Compound, Space group, Theory, Remark, Result
Mg4STe3, Pmn2_1, r2SCAN meta-GGA, signs depend on the cell's orientation, second-harmonic coefficient (d33) -4.15 pm/V; second-harmonic coefficient (d32) 3.04 pm/V; second-harmonic coefficient (d31) 2.92 pm/V
BHO4Zn2, P2_1, r2SCAN meta-GGA, signs depend on the cell's orientation, second-harmonic coefficient (d23) 0.85 pm/V; second-harmonic coefficient (d14) 0.74 pm/V; second-harmonic coefficient (d16) 0.35 pm/V; second-harmonic coefficient (d22) -0.26 pm/V
AgGaGeO4, I-4, r2SCAN meta-GGA, signs depend on the cell's orientation, second-harmonic coefficient (d14) 1.62 pm/V; second-harmonic coefficient (d31) 0.95 pm/V
cinnabar-type mercury telluride, -, r2SCAN meta-GGA, signs depend on the cell's orientation, second-harmonic coefficient (d11) -34.8 pm/V
Ag2MgSe4Ti, I-4, r2SCAN meta-GGA, signs depend on the cell's orientation, second-harmonic coefficient (d14) 68.0 pm/V; second-harmonic coefficient (d31) -23.9 pm/V
B2CS, I-42d, r2SCAN meta-GGA, signs depend on the cell's orientation, second-harmonic coefficient (d14) -6.48 pm/V
BiCa2O6V, Cmc2_1, r2SCAN meta-GGA, signs depend on the cell's orientation, second-harmonic coefficient (d33) 3.98 pm/V; second-harmonic coefficient (d32) -1.52 pm/V; second-harmonic coefficient (d31) -1.47 pm/V
InPS3Se, P1, r2SCAN meta-GGA, signs depend on the cell's orientation, second-harmonic coefficient (d31) -26.7 pm/V; second-harmonic coefficient (d14) -26.3 pm/V; second-harmonic coefficient (d32) 25.2 pm/V; second-harmonic coefficient (d23) -8.21 pm/V; second-harmonic coefficient (d11) -6.78 pm/V; second-harmonic coefficient (d22) -4.82 pm/V
AlInP2, I-42d, r2SCAN meta-GGA, signs depend on the cell's orientation, second-harmonic coefficient (d14) 35.9 pm/V
thallium tantalum selenide, I-43m, r2SCAN meta-GGA, signs depend on the cell's orientation, second-harmonic coefficient (d14) 13.2 pm/V
ZnAl2Te3Se, P1, r2SCAN meta-GGA, signs depend on the cell's orientation, second-harmonic coefficient (d16) -2.11 pm/V; second-harmonic coefficient (d13) 2.03 pm/V; second-harmonic coefficient (d33) 1.91 pm/V; second-harmonic coefficient (d11) 1.76 pm/V
Sr2Ag2TeSeF2, P4mm, r2SCAN meta-GGA, signs depend on the cell's orientation, second-harmonic coefficient (d31) 2.71 pm/V; second-harmonic coefficient (d33) 2.37 pm/V
Ga7S10, R32, r2SCAN meta-GGA, signs depend on the cell's orientation, second-harmonic coefficient (d11) -3.39 pm/V
GeSiON2, Cm, r2SCAN meta-GGA, signs depend on the cell's orientation, second-harmonic coefficient (d33) 2.57 pm/V; second-harmonic coefficient (d32) -1.58 pm/V; second-harmonic coefficient (d11) -1.56 pm/V; second-harmonic coefficient (d31) -1.39 pm/V; second-harmonic coefficient (d12) 1.25 pm/V; second-harmonic coefficient (d13) -0.75 pm/V
Cu2HgSiS4, Pmn21, r2SCAN meta-GGA, signs depend on the cell's orientation, second-harmonic coefficient (d33) -30.0 pm/V; second-harmonic coefficient (d31) 22.0 pm/V; second-harmonic coefficient (d32) 0.82 pm/V
Mg2TiSnO6, R3, r2SCAN meta-GGA, signs depend on the cell's orientation, second-harmonic coefficient (d33) -8.35 pm/V; second-harmonic coefficient (d22) 1.93 pm/V; second-harmonic coefficient (d11) 1.80 pm/V; second-harmonic coefficient (d31) -0.90 pm/V